r2SCAN predicts that Ca4Zn2N [I41/amd, no. 141] has an elastic constant (C11) of 83.0 GPa, an elastic constant (C12) of 28.3 GPa, an elastic constant (C13) of 29.1 GPa, an elastic constant (C33) of 53.5 GPa, an elastic constant (C44) of 29.7 GPa and an elastic constant (C66) of 32.2 GPa.
r2SCAN+U gives PbMgCo2F8 [P2/m] an electron density of states mass of 43 m_e, an effective density of conduction states at 300 K of 7.1e+21 per cm³, a distance to the next conduction band of its spin of 0.00 eV, a hole mass of 2.4 m_e, a hole density of states mass of 2.2 m_e and an effective density of valence states at 300 K of 8.1e+19 per cm³.
r2SCAN+rVV10 predicts that NbS4I [C2/c, no. 15] has a mean Bader charge (Nb) of 1.79 e, a mean Bader charge (S) of -0.41 e and a mean Bader charge (I) of -0.14 e.
r2SCAN gives TiNi3Al2 [P4/mmm, no. 123] an absorption of a small sphere in water (400 to 700 nm) of 17 μm²/μm³ and an absorption of a small sphere in water (700 to 1350 nm) of 8.6 μm²/μm³.
r2SCAN gives BaPtAuZn2 [I4mm, no. 107] a states at the Fermi level per eV per atom of its element (Ba 5d) of 0.63, a states at the Fermi level per eV per atom of its element (Pt 5d) of 0.22, a states at the Fermi level per eV per atom of its element (Au 5d) of 0.064 and a states at the Fermi level per eV per atom of its element (Zn 3d) of 0.006.
In the lab, MnSO3 (phase not stated) shows a density of 4 g/cm³ (298 K). r2SCAN+U gives MnSO3 [P21/c] a shear modulus of 20.6 GPa, a Young's modulus of 52.8 GPa, a Poisson ratio of 0.28, a density of 3.31 g/cm³, a hydrostatic bulk modulus of 36.2 GPa and a universal anisotropy index of 0.51.
r2SCAN+rVV10 predicts that NaTaBr6 [R-3, no. 148] has a quadrupole coupling size (Ta) of 9.35 MHz, a highest NQR line (Ta) of 2.00 MHz, a field gradient Vzz (Br) of 20.9 ×10²¹ V/m², a field gradient's asymmetry (Br) of 0.09, a quadrupole coupling size (Br) of 156 MHz and a highest NQR line (Br) of 78.1 MHz.
r2SCAN+U gives Cs2UCl5F [Cm, no. 8] an energy above hull of 23 meV/atom and a density of 3.82 g/cm³.
r2SCAN with spin–orbit coupling predicts that bismuth diselenide [C2/m, no. 12] has a valence spin splitting of 0.00 meV, a valence spin splitting coefficient α of 0.00 eV Å, a conduction spin splitting of 0.00 meV and a conduction spin splitting coefficient α of 0.00 eV Å.
r2SCAN+rVV10 predicts that TlLaP2S6 [P21/c] has a bulk over shear modulus of 2.35, a longitudinal sound speed of 3.42 km/s, a transverse sound speed of 1.78 km/s, a mean sound speed of 1.99 km/s, a Debye temperature of 205 K and a minimum lattice thermal conductivity of 0.47 W/(m K).
r2SCAN+rVV10 predicts that C12H6N4 [C2/c, no. 15] has an energy above hull of 369 meV/atom, a cohesive energy of 5.49 eV/atom and a density of 1.47 g/cm³.
r2SCAN predicts that MoPd6Au [P4/mmm, no. 123] has a log moment slope with log volume of 5.20 and a hydrostatic bulk modulus of 194 GPa.
r2SCAN+rVV10 predicts that C16H13BrO2S [P-1, no. 2] has an electrons per atom (filled shells, C 2p) of 2.8, a band centre from the valence band top (filled shells, C 2p) of -5.04 eV, an electrons per atom (filled shells, H 1s) of 0.7, a band centre from the valence band top (filled shells, H 1s) of -5.83 eV, an electrons per atom (filled shells, O 2p) of 4.5 and a band centre from the valence band top (filled shells, O 2p) of -4.32 eV.
r2SCAN predicts that Sc2SnAs [Cmcm] has a reflectance (450 nm) of 42 %, a reflectance (550 nm) of 45 %, a reflectance (633 nm) of 46 % and a reflectance (650 nm) of 46 %.
r2SCAN+rVV10 predicts that Y5Se5S2 [C2/m] has an interband ε2 (0.5 eV) of 3.8, an interband ε2 (0.75 eV) of 3.6, an interband ε2 (1 eV) of 4.1, an interband ε2 (1.25 eV) of 3.9, an interband ε2 (1.5 eV) of 2.1 and an interband ε2 (2 eV) of 0.74.
r2SCAN predicts that SrCaSbF2 [I4mm, no. 107] has a mean Bader charge (Sr) of 1.56 e, a mean Bader charge (Ca) of 1.58 e, a mean Bader charge (Sb) of -1.41 e and a mean Bader charge (F) of -0.87 e.
r2SCAN predicts that Cs3WH7 [Fmm2, no. 42] has a net magnetic moment of 0.00 μB per atom.
r2SCAN predicts that Y2Rh12P7 [P-3, no. 147] has a field gradient Vzz (Y) of -0.25 ×10²¹ V/m² and a field gradient's asymmetry (Y) of 0.00.
r2SCAN predicts that Nb2IrB2 [Immm] has an elastic constant (C44) of 128 GPa, an elastic constant (C55) of 202 GPa and an elastic constant (C66) of 210 GPa.
r2SCAN gives Mg6RuO8 [Fm-3m, no. 225] an electrons per atom (filled shells, Ru 4d) of 5.9, a band centre from the valence band top (filled shells, Ru 4d) of -4.19 eV, an electrons per atom (filled shells, O 2p) of 5.3 and a band centre from the valence band top (filled shells, O 2p) of -4.35 eV.
r2SCAN predicts that Ti3Co2Au [P4/mmm] has an interband ε2 (0.5 eV) of 70, an interband ε2 (0.75 eV) of 51, an interband ε2 (1 eV) of 27, an interband ε2 (1.25 eV) of 23, an interband ε2 (1.5 eV) of 20 and an interband ε2 (2 eV) of 15.
r2SCAN predicts that IrPtZn6 [Fmmm, no. 69] has a volume of 14.0 Å³ per atom.
r2SCAN predicts that Mg8IrGe2 [C2/m, no. 12] has a mean Bader charge (Mg) of 1.48 e, a mean Bader charge (Ir) of -5.53 e and a mean Bader charge (Ge) of -3.15 e.
r2SCAN predicts that CaCuScSe3 [Cmcm, no. 63] has a mean Bader basin volume (Ca) of 14.1 Å³, a mean Bader basin volume (Cu) of 13.6 Å³, a mean Bader basin volume (Sc) of 10.8 Å³ and a mean Bader basin volume (Se) of 30.3 Å³.